Simulation summary

With r2SCAN-D4//ωB97X-D3(BJ), we obtain for the dissociative (e,2e) reaction of gas-phase Ta(SiCl₃)Cl₄ leading to atomic Cl and rearranged Ta(SiCl₃)Cl₃⁺ (remark: not checked against measurements) a minimum energy thermochemically required for the reaction at 0 K of 10.99 eV. With HSE06-D3//r2SCAN+rVV10, we obtain for thiophene adsorbed on α-quartz SiO2(0001) with 9.7 geminal silanols per nm² (non-dissociative adsorption, θ = 0.70 nm⁻²) (remark: the same calculation in r2SCAN+rVV10 missed its lab check) an electronic adsorption energy ΔE_ads, exothermic negative of -0.38 eV. With B2GP-PLYP-D3(BJ)//ωB97X-D3(BJ), we obtain for gaseous Ni(CO)2(SMe2) (name: dicarbonyl(dimethyl sulfide)nickel) (remark: not checked against measurements; the double hybrid and the other functionals disagree) an adiabatic ionization energy of 8.49 eV. Calculations on CH3NC adsorbed on Mo/N-terminated β-Mo2N(001) with RPBE//rev-vdW-DF2 (remark: the same calculation in rev-vdW-DF2 missed its lab check) yield a formation energy relative to CH₄(g), NH₃(g) and H₂(g) of 2.63 eV. Calculations on dicobalt hexacarbonyl tert-butylacetylene adsorbed on chlorinated monoclinic HfO2(-111), with 2.3 terminal Cl and 6.9 bridging Cl per nm² (non-dissociative adsorption, θ = 0.76 nm⁻²) with rev-vdW-DF2//r2SCAN+rVV10 (remark: not checked against measurements) yield an electronic adsorption energy ΔE_ads, exothermic negative of -0.68 eV. With r2SCAN-D4/SMD//B3LYP-D4, we obtain for Ga-P bond breaking by H2O in the water-solvated Ga(OH)₂(H₂O)-PH₂ cluster model of GaP (no further explicit waters, etchant at 1 mol/L, hydrolysis) (remark: this method missed its lab check; in ωB97M-V/SMD it lies below a neighboring minimum, so is no barrier from that side; includes the metal's uptake of water; the metal may hold too few waters) a Gibbs free energy change ΔG on going from the separated reactants to the second TS (Ga–P scission) at 25 °C of 10.9 kJ/mol. With r2SCAN+rVV10, we obtain for a short-circuited metal-ferroelectric-metal capacitor of P4mm BaTiO₃(001) with RuO₂-terminated SrRuO₃(001) as the metal (17 cation planes thick, ending in BaO, cubic perovskite SrRuO3 strained to fit the film, abrupt single-domain model, with Pb in place of all the outermost cations at its top interface, polarized toward the top interface, planes counted from the interface that the polarization points away from) (remark: not checked against measurements) a layer-resolved density of states at EF for cation layer 1 of 0.025 per eV per cation, a layer-resolved density of states at EF for cation layer 2 of 0.025 per eV per cation, a layer-resolved density of states at EF for cation layer 3 of 0.00092 per eV per cation, a layer-resolved density of states at EF for cation layer 4 of 0.0010 per eV per cation, a layer-resolved density of states at EF for cation layer 5 of 1.9e-05 per eV per cation and a layer-resolved density of states at EF for cation layer 6 of 5.4e-05 per eV per cation. Calculations on the solution-phase binding step Cl⁻ + [GeCl₅(H₂O)]⁻ ⇄ [GeCl₆]²⁻ + H₂O (solvent: water) with r2SCAN-D4/SMD//B3LYP-D4 with no outer waters (remark: the same calculation in ωB97M-V/SMD missed its lab check; the method's mean absolute error on like measurements is 8.8 log units) yield a log10 of the complex formation constant at 25 °C of 2.4. With transition-state theory on r2SCAN+rVV10 (no better than guessing on published processes), we obtain for the initial uptake of methoxo(methyl)bis(methylcyclopentadienyl)hafnium after the inhibitor (dimethylamino)trimethylsilane (100 Pa; a layer with a one-molecule gap in each cell wherever it stays) on bare copper(111) versus amorphous HfO₂, OH coverage 6.7 nm⁻² (p_precursor = 10 Pa) (remark: this method missed its lab check on sticking probabilities; first steps on ideal surfaces, not a film's selectivity; one patch of a glass that a learned potential made; the limits are for a further step that takes 1 s or no time; this approach missed its lab check on selectivity; uptake on Cu(111) may be too high; uptake on HfO2 is rough) a lower limit of log10 of the uptake-rate ratio Cu(111)/HfO₂ at 150 °C of 7.8, a lower limit of log10 of the uptake-rate ratio Cu(111)/HfO₂ at 250 °C of 6.2, an upper bound for the uptake rate on Cu(111) relative to that on HfO₂, as log10, at 150 °C of 13.0 and an upper bound for the uptake rate on Cu(111) relative to that on HfO₂, as log10, at 250 °C of 11.3. Calculations on an isolated pair of neutral Mg and Mo atoms (lowest electronic state found, spin-unrestricted) with scalar-relativistic MP2 (remark: unlike r2SCAN's) yield a 2M_S at R = 0.45 Å of 0.00, a 2M_S at R = 1.6 Å of 2 and a 2M_S at R = 2 Å of 6. With rev-vdW-DF2, we obtain for an ordered monolayer of the thiol C12H23F3S (R-SH → RS* + ½ H2, R = 12,12,12-trifluorododecyl) on bare Mo(110) (remark: not checked against measurements; a small difference, which magnifies errors) a reaction energy per additional molecule as coverage goes from 3.58 to 4.09 nm⁻² (negative if favourable) of -3.4 eV and a reaction energy per additional molecule as coverage goes from 4.09 to 4.77 nm⁻² (negative if favourable) of -2.8 eV. Calculations on Si₀.₅Ge₀.₅(100)-(2×1) with Cl-capped dimers (one Cl per dimer atom) and adsorbed H₂S (non-dissociative adsorption, θ = 0.82 nm⁻²) with r2SCAN+rVV10 (remark: not checked against measurements; one random arrangement of the alloy) yield an electronic adsorption energy ΔE_ads, exothermic negative of -0.17 eV. With r2SCAN+rVV10//rev-vdW-DF2, we obtain for decomposition of adsorbed CCN to adsorbed CN and adsorbed atomic carbon on Al-terminated RuAl(100) (remark: not checked against measurements) a reaction energy with each species adsorbed separately of 1.02 eV. Calculations on the loss of one O atom from adsorbed RuO₃ to the Ru(101̄5) surface, leaving RuO₂* and O* with RPBE//rev-vdW-DF2 (remark: this method puts whole depositions too far uphill) yield a reaction energy with each species adsorbed separately of -1.06 eV. With DFT (r2SCAN), we obtain for a substitutional Sn atom adjacent to a substitutional N atom in diamond-cubic Ge (at the measured lattice, charge +1, atom: Sn with 1 N at 2.29 Å and 3 Ge at 2.63 to 2.64 Å, part of the defect) a ground-state Bader charge of Sn of 0.64 e. Calculations on an isolated neutral Ru–Rh atom pair (unrestricted formalism, lowest electronic state obtained) with scalar-relativistic r2SCAN yield a total spin squared ⟨S²⟩ at an interatomic distance of 1.3 Å of 0.76, a total spin squared ⟨S²⟩ at an interatomic distance of 1.4 Å of 0.76, a total spin squared ⟨S²⟩ at an interatomic distance of 1.5 Å of 0.76, a total spin squared ⟨S²⟩ at an interatomic distance of 1.6 Å of 0.80, a total spin squared ⟨S²⟩ at an interatomic distance of 1.8 Å of 3.80 and a total spin squared ⟨S²⟩ at an interatomic distance of 2 Å of 8.81.